Calculated properties

Task: estimate the B3LYP-D4/C-PCM with no outer waters result for the [TiCl(OH)(H$_2$O)$_4$]⁺ cation in water (octahedral, doublet).
Answer: Ti-Cl distance 2.406 angstrom, d(Ti–OH) 1.833 angstrom, shortest titanium–water bond length 2.133 angstrom and maximum Ti–O distance to coordinated water 2.243 angstrom